bct Sn (001) (I4/mmm), 11.8 Å thick by HSE06 (remark: doubtful) => D(E) averaged from about 0.2 eV below to about 0.2 eV above E<sub>F</sub> 0.519 states/eV per atom
TaSe<sub>2</sub> (R-3m), 2D sheet, 3 ML by optB88-vdW => D(E) averaged from about 0.2 eV below to about 0.2 eV above E<sub>F</sub> 0.621 states/eV per atom
LaYRuCu, (110)-cut slab, ca. 7 Å thick, outermost copper exchanged for gold by vdW-DF => D(E) averaged from about 0.2 eV below to about 0.2 eV above E<sub>F</sub> 0.627 states/eV per atom
L12 TaCo<sub>3</sub> (311) (Pm-3m), 5.4 Å thick by optB88-vdW => D(E) averaged from about 0.2 eV below to about 0.2 eV above E<sub>F</sub> 1.304 states/eV per atom, spin polarization near E<sub>F</sub> -44.73 %, highest spin moment of any atom 1.293 μB
La<sub>6</sub>RhCo<sub>2</sub> (P-31m) by PBEsol => D(E) averaged from about 0.2 eV below to about 0.2 eV above E<sub>F</sub> 1.067 states/eV per atom, modulus of rigidity (Hill average) 11.08 GPa, Young's modulus E in the Hill approximation 28.87 GPa, elastic modulus C<sub>11</sub> 50.24 GPa, elastic modulus C<sub>12</sub> 18.49 GPa, elastic modulus C<sub>13</sub> 13.15 GPa
AgSnCrSe<sub>3</sub> (010) (Cmcm), 21.5 Å thick by r2SCAN => D(E) averaged from about 0.2 eV below to about 0.2 eV above E<sub>F</sub> 0.116 states/eV per atom, spin polarization near E<sub>F</sub> 82.87 %, highest spin moment of any atom 3.076 μB
Mn3Ir (Pm-3m) by v2-sregTM => D(E) averaged from about 0.2 eV below to about 0.2 eV above E<sub>F</sub> 1.037 states/eV per atom, spin polarization near E<sub>F</sub> 6.65 %, highest spin moment of any atom 0.901 μB; vs measured: Mn3Ir (L12 (AuCu3 type), Pm-3m): ordered moment = 2.6 μB (for Mn)
Ba<sub>2</sub>ScO<sub>4</sub> (100) (I4/mmm), 6.2 Å thick by HSE06 => D(E) averaged from about 0.2 eV below to about 0.2 eV above E<sub>F</sub> 0.740 states/eV per atom
TiIn2 (Cmmm) by r2SCAN => D(E) averaged from about 0.2 eV below to about 0.2 eV above E<sub>F</sub> 0.466 states/eV per atom
Y5Sc4In4 (I4/m), (101) surface, 8.8 Å film by LDA => D(E) averaged from about 0.2 eV below to about 0.2 eV above E<sub>F</sub> 1.609 states/eV per atom
MgNb<sub>2</sub>Ir<sub>3</sub> (110) (P4/mmm), 8.2 Å thick by r2SCAN+SOC (remark: doubtful) => D(E) averaged from about 0.2 eV below to about 0.2 eV above E<sub>F</sub> 0.626 states/eV per atom
Ru<sub>2</sub>Rh<sub>2</sub>NiAl<sub>5</sub>, (110)-cut slab, ca. 8 Å thick, outermost ruthenium exchanged for copper by vdW-DF3-opt1 => D(E) averaged from about 0.2 eV below to about 0.2 eV above E<sub>F</sub> 0.406 states/eV per atom